{"compound": "chromium tetraphosphide", "space_group": "Immm, No. 71", "method": "PBEsol", "net moment [μB per atom]": 0.32}
{"compound": "YTiAg4", "space_group": "Cmmm, No. 65", "system": "with the lattice vectors of YScAg4", "method": "SCAN", "net moment [μB per atom]": 0.21}
{"compound": "MnFe2Al3", "space_group": "P4/mmm, No. 123", "method": "SOGGA", "net moment [μB per atom]": 0.54}
{"compound": "MnAl2Te4", "space_group": "I-42m, No. 121", "system": "+1.12% [001]/[110] shear strain", "method": "HSE06", "net moment [μB per atom]": 0.00}